Calculated properties

Q: What does DFT-PBEsol give for ordered In0.25Ga0.25Al0.5As0.25P0.5Sb0.25 (Pm) (+2.25% [001]/[010] shear strain) (remark: doubtful: the gap is so narrow that the bands may be inverted)?
A: The hole mass (harmonic mean over directions) is 0.159 m_e.

Q: What does DFT-PBEsol give for zinc-blende GaAs (F-43m) (-2.4% biaxial strain in (001), no Poisson relaxation)?
A: The hole mass (harmonic mean over directions) is 0.062 m_e.
Measurements on unstrained GaAs (F-43m) find a hole mass of 0.48 m_e.

Q: What does DFT-r2SCAN give for orthorhombic SnSe (Pnma) (remark: doubtful: the k-points may have missed a band edge, or a crossing of bands)?
A: The hole mass (harmonic mean over directions) is 0.251 m_e.
As measured, it has a hole mass of 0.15 m_e (orthorhombic, density-of-states).

Q: What does DFT-PBE give for BiSc2AlO6 (R3) (in the BiFe2AlO6 lattice)?
A: The hole mass (harmonic mean over directions) is 3.164 m_e.

Q: What does DFT-PBEsol give for Ga5BAs6 (Pmm2)?
A: The hole mass (harmonic mean over directions) is 0.095 m_e.

Task: estimate the DFT-PBEsol result for Ca2TiSnO6 (P4/mmm) (remark: doubtful).
Answer: hole mass (harmonic mean over directions) 1.143 m_e

Task: estimate the DFT-r2SCAN result for SnSi2O6 (C222) (+1.5% biaxial strain in the (100) plane).
Answer: hole mass (harmonic mean over directions) 2.070 m_e

Q: What does DFT-PBE give for ScYN2 (P3m1) (in the ScInN2 lattice) (remark: doubtful)?
A: The hole mass (harmonic mean over directions) is 2.362 m_e.

Q: What does DFT-PBE give for GeSi4C5 (R3m)?
A: The hole mass (harmonic mean over directions) is 0.584 m_e.

Task: estimate the DFT-PBEsol result for orthorhombic BaCl2 (remark: doubtful).
Answer: hole mass (harmonic mean over directions) 1.101 m_e

Task: estimate the DFT-PBE result for PbSrZr2O6 (Amm2) (remark: doubtful).
Answer: hole mass (harmonic mean over directions) 1.716 m_e

Task: estimate the PBE+D3 result for ordered Cd0.25Zn0.75Se0.125S0.625Te0.25 (Cmm2) (+2% biaxial strain in (001), no Poisson relaxation) (remark: doubtful).
Answer: hole mass (harmonic mean over directions) 0.271 m_e

Q: What does DFT (LDA) give for ordered GaP0.5As0.5 (Cmm2) (uniaxial strain ∥ [100]: -3%, transverse dimensions constant)?
A: The hole mass (harmonic mean over directions) is 0.153 m_e.

Task: estimate the DFT-PBE result for CuMnO2 (P-1) (+3% axial strain in the [001] direction) (remark: doubtful).
Answer: hole mass (harmonic mean over directions) 2.217 m_e

Q: What does DFT-PBE give for ordered Hf0.2Zr0.4Ti0.4O2 (R-3m)?
A: The hole mass (harmonic mean over directions) is 0.734 m_e.

Task: estimate the DFT-PBEsol result for ordered ZnS0.5Se0.25Te0.25 (Pmm2) (-3% biaxial strain in (010), no Poisson relaxation) (remark: doubtful).
Answer: hole mass (harmonic mean over directions) 0.285 m_e

Q: What does rev-vdW-DF2 give for YSc2In2N5 (Immm) (remark: doubtful)?
A: The hole mass (harmonic mean over directions) is 0.480 m_e.

Task: estimate the DFT-PBEsol result for Sc2YAlO6 (P-6m2) (remark: doubtful).
Answer: hole mass (harmonic mean over directions) 2.715 m_e

Task: estimate the DFT-PBE result for KYZr2O6 (Amm2).
Answer: hole mass (harmonic mean over directions) 1.712 m_e

Task: estimate the DFT-PBE result for Ag4SiCO6 (C2) (remark: doubtful).
Answer: hole mass (harmonic mean over directions) 4.052 m_e

Q: What does DFT-PBEsol give for a nanosheet of ordered Ta0.5Nb0.5SeSI2 (uniaxial strain ε_yy = +0.75%, y in-plane and ⊥ shortest lattice vector) (remark: doubtful)?
A: The hole mass (harmonic mean over directions) is 1.473 m_e.

Q: What does DFT-PBEsol give for SnGeSiN4 (Pm) (-2.4% biaxial strain in the (100) plane) (remark: doubtful)?
A: The hole mass (harmonic mean over directions) is 2.700 m_e.

Q: What does rev-vdW-DF2 give for Al8Te2Se3S3 (Cm)?
A: The hole mass (harmonic mean over directions) is 0.644 m_e.

Task: estimate the DFT-r2SCAN result for GaAl5PAs5 (Cm) (in the InAl5PAs5 lattice).
Answer: hole mass (harmonic mean over directions) 0.244 m_e

Task: estimate the WC result for HgZrN2 (R-3m).
Answer: hole mass (harmonic mean over directions) 0.562 m_e

Task: estimate the WC result for YScInN3 (C2/m) (at 4 GPa) (remark: doubtful).
Answer: hole mass (harmonic mean over directions) 0.577 m_e

Q: What does PW91 give for HfSiO4 (Cmmm)?
A: The hole mass (harmonic mean over directions) is 1.741 m_e.

Task: estimate the DFT-PBE result for PbSrTi2O6 (P4mm) (in the BaSrTi2O6 lattice) (remark: doubtful).
Answer: hole mass (harmonic mean over directions) 1.587 m_e

Task: estimate the DFT-PBEsol result for InGaAlP3 (Cm).
Answer: hole mass (harmonic mean over directions) 0.242 m_e, shear modulus (Hill average) 42.49 GPa, Young's modulus (Hill average) 108.1 GPa, Poisson's ratio (Hill average) 0.272 and Vickers hardness (empirical estimate) 6.416 GPa

Task: estimate the PBE+D3(BJ) result for AgH4GaO4 (P2/m).
Answer: hole mass (harmonic mean over directions) 2.507 m_e

Task: estimate the DFT-PBE result for Mg2GeO4 (P-3m1) (+0.5% (0001) biaxial strain) (remark: doubtful).
Answer: hole mass (harmonic mean over directions) 4.356 m_e

Q: What does mBJ give for ordered Na0.5Li0.5YSe2 (Cm) (in the NaLiY2S4 lattice)?
A: The hole mass (harmonic mean over directions) is 0.510 m_e.